Calculated properties

NbN on nitride planes Al·Al·Al·Al·Al·Al·Al on GaN at +0% strain by PBE (remark: planes in order from the GaN) → 2DEG density 14.2 10¹²/cm², ⟨ΦB⟩ 1.49 eV, smallest out-of-plane buckling of a nitride atomic layer 0.58 Å, 2D electron gas depth 13.1 Å, intersubband energy separation ΔE 0.328 eV
−2.4%-strained GaN heterostructure with five AlN and then three GaN monolayers, a top layer of MoN and indium in plane 4 of the channel by PBE (remark: planes in order from the GaN) → 2DEG density 15.0 10¹²/cm², ⟨ΦB⟩ 1.54 eV, smallest out-of-plane buckling of a nitride atomic layer 0.61 Å, 2D electron gas depth 8.24 Å
TiC/AlN/GaN heterostructure under +0% strain with an 11-monolayer barrier and In in channel monolayer 4 by LDA (remark: planes in order from the GaN) → 2DEG density 18.2 10¹²/cm², ⟨ΦB⟩ 2.25 eV, smallest out-of-plane buckling of a nitride atomic layer 0.55 Å, 2D electron gas depth 7.52 Å, intersubband energy separation ΔE 1.01 eV
12-monolayer aluminum nitride film sandwiched between TaC and +0%-strained GaN with indium in channel plane 2 by DFT-PBEsol (remark: planes in order from the GaN) → 2DEG density 21.7 10¹²/cm², ⟨ΦB⟩ 1.99 eV, smallest out-of-plane buckling of a nitride atomic layer 0.56 Å, 2D electron gas depth 3.62 Å, intersubband energy separation ΔE 0.836 eV
NbC on nitride planes Al·Al·Al·Al·Al·Al·Al·Al·Al·Al·Al·Al·Al·Al on GaN at −2% strain by PBE (remark: planes in order from the GaN) → 2DEG density 19.7 10¹²/cm², ⟨ΦB⟩ 1.88 eV, smallest out-of-plane buckling of a nitride atomic layer 0.61 Å, 2D electron gas depth 12.2 Å, intersubband energy separation ΔE 0.333 eV
Hf/AlN (14 ML)/GaN at −2.4% strain with In in channel plane 3 by DFT-PBEsol (remark: planes in order from the GaN) → 2DEG density 36.0 10¹²/cm², ⟨ΦB⟩ 1.66 eV, smallest out-of-plane buckling of a nitride atomic layer 0.59 Å, 2D electron gas depth 5.66 Å, intersubband energy separation ΔE 1.22 eV
Zr on nitride planes Al·Al·Al·Al·Ga·Ga·Ga on GaN at +0.5% strain, In in channel plane 4 by LDA (remark: planes in order from the GaN) → 2DEG density 14.8 10¹²/cm², ⟨ΦB⟩ 1.31 eV, smallest out-of-plane buckling of a nitride atomic layer 0.54 Å, 2D electron gas depth 7.55 Å, intersubband energy separation ΔE 0.961 eV
titanium on thirteen monolayers of aluminum nitride on GaN at a strain of −2.4% with indium in atomic plane 2 of the channel by PBE (remark: planes in order from the GaN) → 2DEG density 36.7 10¹²/cm², ⟨ΦB⟩ 1.71 eV, smallest out-of-plane buckling of a nitride atomic layer 0.60 Å, 2D electron gas depth 3.72 Å, intersubband energy separation ΔE 1.09 eV
TiN on nitride planes Al·Al·Al·Al·Al·Al·Al·Al·Al on GaN at −1.5% strain, In in channel plane 2 by DFT-PBEsol (remark: planes in order from the GaN) → 2DEG density 18.3 10¹²/cm², ⟨ΦB⟩ 1.89 eV, smallest out-of-plane buckling of a nitride atomic layer 0.59 Å, 2D electron gas depth 3.62 Å, intersubband energy separation ΔE 0.973 eV
HfN on nitride planes Al·Al·Al·Al·Al·In·Al on GaN at +0% strain, In in channel plane 5 by PBE (remark: planes in order from the GaN) → 2DEG density 10.3 10¹²/cm², smallest out-of-plane buckling of a nitride atomic layer 0.57 Å, 2D electron gas depth 10.2 Å, intersubband energy separation ΔE 0.639 eV
Sc on nitride planes Al·Al·Al·Al·Al·Al·Al·Al·Al·Al·Al·Al on GaN at −2.4% strain, In in channel plane 3 by PBE (remark: planes in order from the GaN) → 2DEG density 33.0 10¹²/cm², ⟨ΦB⟩ 1.70 eV, smallest out-of-plane buckling of a nitride atomic layer 0.61 Å, 2D electron gas depth 5.93 Å, intersubband energy separation ΔE 1.20 eV